Calculated properties

Q: What does r²SCAN+rVV10 give for Mg4TeSe2S (space group P-4m2, No. 115)?
A: The ratio of bulk to shear moduli (K/G) is 3.04, the speed of sound (longitudinal) is 4.70 km/s, the sound velocity vT (shear mode) is 2.25 km/s, the average sound velocity is 2.53 km/s, the Debye characteristic temperature is 251 K and the κph,min is 0.57 W/(m K).

Q: What does r2SCAN meta-GGA give for Ti4AuGeC2 (space group P-6m2, No. 187) (remark: metallic, and in good metals electrons carry most of the heat)?
A: The ratio of bulk to shear moduli (K/G) is 1.95, the speed of sound (longitudinal) is 6.20 km/s, the sound velocity vT (shear mode) is 3.42 km/s, the average sound velocity is 3.81 km/s, the Debye characteristic temperature is 476 K and the κph,min is 1.3 W/(m K).

Q: What does r2SCAN meta-GGA give for Zr3CoIn (space group C2/m, No. 12) (remark: metallic, and in good metals electrons carry most of the heat)?
A: The ratio of bulk to shear moduli (K/G) is 2.75, the speed of sound (longitudinal) is 4.54 km/s, the sound velocity vT (shear mode) is 2.25 km/s, the average sound velocity is 2.52 km/s, the Debye characteristic temperature is 275 K and the κph,min is 0.67 W/(m K).

Q: What does r²SCAN+rVV10 give for SrCaBi4 (space group Pm, No. 6) (remark: metallic, and in good metals electrons carry most of the heat)?
A: The ratio of bulk to shear moduli (K/G) is 1.89, the speed of sound (longitudinal) is 2.78 km/s, the sound velocity vT (shear mode) is 1.55 km/s, the average sound velocity is 1.72 km/s, the Debye characteristic temperature is 162 K and the κph,min is 0.32 W/(m K).